First-principles data

A15 V₃Ga
functional: MS2
energy of formation: -0.24 eV/atom

LuSi (space group Cmcm)
functional: r2SCAN0
energy of formation: -0.85 eV/atom

NaCl-type LiBr
functional: SCAN
energy of formation: -1.74 eV/atom
measured: formation enthalpy -350 kJ/mol (cubic)

Cs3Sb2Br9 (space group P-3m1)
functional: DFT-r2SCAN
energy of formation: -1.35 eV/atom

K₂PdSe₁₀ (space group Pbam, #55)
functional: r2SCAN0
energy of formation: -0.50 eV/atom

europium iron garnet (Eu₃Fe₅O₁₂)
functional: revPBE+D3
energy of formation: -1.92 eV/atom

Ca₂CuO₃ (space group Immm, #71)
functional: revPBE
energy of formation: -2.02 eV/atom

fluorite-type PrH₂
functional: revPBE
energy of formation: -0.54 eV/atom
measured: formation enthalpy -200 kJ/mol (single crystal, 298 K)

perovskite HoCoO₃
functional: PBE+U
energy of formation: -2.55 eV/atom

YbB₆ (space group Pm3̄m, #221)
functional: RPBE
energy of formation: -0.41 eV/atom

C15 LuRh2 (space group Fd-3m)
functional: PBE0
energy of formation: -0.87 eV/atom

B2 FeAl
functional: DFT-r2SCAN
energy of formation: -0.20 eV/atom
measured: formation enthalpy -0.26 eV/atom (B2)